Calculated properties

1. C15H19BBr2Fe [P-1]: r²SCAN+rVV10 conduction-band effective mass 4.40 mₑ
2. Ba2CeLi2S5 [C2/m]: DFT (r2SCAN) conduction-band effective mass 23.00 mₑ